Calculated properties

[GLLB-SC] InAlS3 [R3c, No. 161]: directional harmonic mean hole mass ⟨1/mh*⟩⁻¹ = 0.722 m0
[DFT-LDA] In3Ga2Al2P7 [R3m, No. 160], -1.2% biaxial strain in the (10-10) plane: directional harmonic mean hole mass ⟨1/mh*⟩⁻¹ = 0.236 m0, strain energy = 3.198 meV/atom, mean in-plane stress σ∥ (positive = tensile) = -1.922 GPa
[r2SCAN+rVV10] GeBi3SbTe7 [P3m1, No. 156], -1.2% biaxial strain in the (0001) plane: directional harmonic mean hole mass ⟨1/mh*⟩⁻¹ = 0.163 m0, strain energy = 2.330 meV/atom, mean in-plane stress σ∥ (positive = tensile) = -0.921 GPa
[GGA-PBE] SnCSi2O8 [C2], +3% biaxial strain in the (010) plane, other dimensions held (remark: doubtful): directional harmonic mean hole mass ⟨1/mh*⟩⁻¹ = 3.889 m0